1. cubic RbSnBr3: r²SCAN+rVV10 net magnetic moment μ 0.0 Bohr magnetons per atom
2. Th2Mn2Ge2C (P42/nmc, no. 137): r²SCAN max. atomic moment 3.66 Bohr magnetons, net magnetization 0.00 T, absolute spin polarisation at the Fermi level 0.0 %, energy of the lowest non-ferromagnetic order relative to the ferromagnetic state -206 meV per magnetic atom